According to r²SCAN ΔSCF, a Hf atom (bonded to 6 O at 1.99 to 2.33 Å and 1 N at 2.42 Å; 2.6 Å into the amorphous HfO2 from the electrode's outer plane) in a stack of metal-insulator-metal stack (amorphous HfO₂, TiN(001) electrodes) (remark: atoms' shifts narrowly missed their lab check; one small model of the interface; the stack has a lower, rebuilt form; a final state screened by an electron from the metal, up to 1 eV under the poorly screened one; the oxide's binding energies are probably too high) has a Hf 4f core-level shift relative to the free HfF₄ molecule (solid BE from E_F, molecular BE from E_vac) of -8.00 eV. At the r²SCAN ΔSCF level, a Hf atom (bonded to 5 O at 2.02 to 2.19 Å and 2 Pt at 2.63 to 3.39 Å; 2.3 Å into the amorphous HfO2 from the electrode's outer plane) in a stack of Pt(111)/amorphous HfO₂/Pt(111) stack (remark: atoms' shifts narrowly missed their lab check; one small model of the interface; the stack has a lower, rebuilt form; the oxide's binding energies are probably too high) shows a Hf 4f core-level shift relative to the free HfF₄ molecule (solid BE from E_F, molecular BE from E_vac) of -9.83 eV.